DFT results

CaMnSb<sub>2</sub> in P4/nmm, (001) plane strained biaxially by +1.5% by TASK → magnetic moment 0.0 μB per atom
VSn<sub>2</sub>PtS<sub>8</sub> in P2/m, uniaxial strain ∥ [100]: -3.6% by PBEsol+DMFT → largest lasting moment of a d shell in the paramagnet 0.986 μB, largest instantaneous moment of a d shell 1.925 μB, mass enhancement of the quasiparticles 1.986